First-principles data

[r2SCAN] interstitial N at the coincidence interface of Si-terminated NiSi2(111) with Ti-terminated TiN(111), minimum-energy interstitial site, 1 solute atom/0.88 nm², supercell matching 7:12 surface cells, rotation θ = 10.9°, ε(TiN) = -2.8%, -2.8% (remark: not checked against measurements; an idealized interface, with no sites tried inside the TiN): energy change on segregation from an interstitial site in bulk NiSi2 (negative if energetically favourable) = -2.28 eV